First-principles data

Formula & Symmetry & System & Functional & RMS displacement of Sn along one axis at 298 K (r2SCAN+rVV10) [angstrom] \\
\hline
Y$_3$NiSn$_3$ & Imm2 & element: Sn & r2SCAN+rVV10, harmonic & 0.0972 \\